First-principles data

compound; symmetry; theory; remark; cell volume per atom [A^3/atom]
Mn3Fe9CoNi2; Cm, no. 8; MACE-MPA-0 (machine-learned potential); -; 11
Ir4Ni5; I4/mmm; r2SCAN+rVV10; -; 12
In2GaTe3; C2/m, no. 12; PET-OMat-S (machine-learned potential); -; 30
Re8CrFeSi6; I-42m; r2SCAN; -; 13
Ta2CN; P-6m2, no. 187; PET-OMAD-S (machine-learned potential); -; 11
Li2IrBr6; P-31m, no. 162; r2SCAN+D3(BJ); -; 25
K2AsOF5; I4mm; HSE06; -; 16
ordered Ga0.5Al0.5N; Pna2_1, no. 33; r2SCAN; -; 11
KMgSbBr5Cl; P1, no. 1; r2SCAN; -; 34
ordered Ba0.2Ca0.8Te; C2/m, no. 12; r2SCAN; -; 35
Cs2Na4CuAgO4; Cmmm, no. 65; PBEsol+U; -; 18
Yb2PdIr3; R-3m, no. 166; r2SCAN; doubtful: two programs disagree under PBEsol; 17